Simulation summary

[r2SCAN meta-GGA] Na12Li3CuMg4Mo12O48 [R-3]: density ρ = 3.83 g/cm^3, energy relative to competing phases = 15 meV atom⁻¹, cohesive energy per atom = 5.17 eV atom⁻¹